RPBE gives bismuth selenide (Bi3Se4) (space group R-3m, #166) (remark: on (0001)) an electrochemical double layer capacitance per unit area at the RPBE level of 12.5 μF/cm² and a DFT-RPBE potential of zero charge (pzc) of -0.36 V.
RPBE predicts that the Pd-Au-Hg compound Pd7Au4Hg (space group P-1, #2) (remark: on (001)) has an electrochemical double layer capacitance per unit area at the RPBE level of 14.4 μF/cm² and a DFT-RPBE potential of zero charge (pzc) of 0.41 V.
RPBE gives the Pd-Au compound Pd5Au7 (space group C2/m, #12) (remark: on (001)) an electrochemical double layer capacitance per unit area at the RPBE level of 13.5 μF/cm² and a DFT-RPBE potential of zero charge (pzc) of 0.43 V.
RPBE gives nickel iridium silicide (Ni3IrSi8) (space group Pm-3m, #221) (remark: on (111)) an electrochemical double layer capacitance per unit area at the RPBE level of 13.0 μF/cm² and a DFT-RPBE potential of zero charge (pzc) of -0.06 V.
RPBE gives the Fe-Co-Al compound Fe3Co4Al (space group P4/mmm, #123) (remark: on (100)) an electrochemical double layer capacitance per unit area at the RPBE level of 19.1 μF/cm² and a DFT-RPBE potential of zero charge (pzc) of -0.13 V.
RPBE predicts that palladium germanide (Pd5Ge) (space group C2/m, #12) (remark: on (023)) has an electrochemical double layer capacitance per unit area at the RPBE level of 16.0 μF/cm² and a DFT-RPBE potential of zero charge (pzc) of 0.12 V.
RPBE gives Ge3Te4 (space group R-3m, #166) (remark: on (0001)) an electrochemical double layer capacitance per unit area at the RPBE level of 13.3 μF/cm² and a DFT-RPBE potential of zero charge (pzc) of -0.05 V.
RPBE predicts that palladium selenide (Pd3Se4) (space group Fd-3m, #227) (remark: on (111)) has an electrochemical double layer capacitance per unit area at the RPBE level of 13.7 μF/cm² and a DFT-RPBE potential of zero charge (pzc) of 0.13 V.
RPBE gives orthorhombic PdGe (remark: on (011)) an electrochemical double layer capacitance per unit area at the RPBE level of 16.2 μF/cm² and a DFT-RPBE potential of zero charge (pzc) of -0.24 V.
RPBE gives palladium boride (Pd2B) (space group Pnnm, #58) (remark: on (110)) an electrochemical double layer capacitance per unit area at the RPBE level of 18.4 μF/cm² and a DFT-RPBE potential of zero charge (pzc) of -0.44 V.
RPBE predicts that Sn3Sb4 (space group R-3m) (remark: on (0001)) has an electrochemical double layer capacitance per unit area at the RPBE level of 15.6 μF/cm² and a DFT-RPBE potential of zero charge (pzc) of -0.66 V.
RPBE predicts that palladium sulfide (Pd3S8) (space group R-3, #148) (remark: on (10−11)) has an electrochemical double layer capacitance per unit area at the RPBE level of 13.0 μF/cm² and a DFT-RPBE potential of zero charge (pzc) of 0.58 V.
RPBE predicts that bismuth palladium telluride (BiPd2Te2) (space group P6_3/mmc, #194) (remark: on (0001)) has an electrochemical double layer capacitance per unit area at the RPBE level of 14.0 μF/cm² and a DFT-RPBE potential of zero charge (pzc) of 0.01 V.
RPBE predicts that the Cu-Ag compound Cu23Ag17 (space group P1, #1) (remark: on (001)) has an electrochemical double layer capacitance per unit area at the RPBE level of 17.8 μF/cm² and a DFT-RPBE potential of zero charge (pzc) of -0.35 V.
RPBE predicts that the Pd-Ag compound Pd7Ag2 (space group P-31m, #162) (remark: on (0001)) has an electrochemical double layer capacitance per unit area at the RPBE level of 15.7 μF/cm² and a DFT-RPBE potential of zero charge (pzc) of 0.15 V.